DFT results

## amorphous InGaZnO4, O atom (bonded to 1 In and 3 Zn; 3.63 Å from the defect) at interstitial H (charge +1; as a hydroxyl; nearest metals Ga at 2.4 Å, In at 2.5 Å, In at 2.7 Å, In at 2.9 Å and In at 3.0 Å)
LAK on r2SCAN geometries results
remark: such values missed their lab check; a learned potential made the glass; the sign means little, as η is near 1
quadrupole coupling C_Q of ¹⁷O: -2.28 MHz

## non-crystalline In–Ga–Zn oxide with [In]:[Ga]:[Zn] = 1:3:2, O atom (bonded to 3 Ga and 1 Zn at 1.88 to 2.13 Å), defect-free, melt-quenched sample 4
r2SCAN with semicore states results
remark: such values missed their lab check; a learned potential made the glass
quadrupole coupling C_Q of ¹⁷O: 3.58 MHz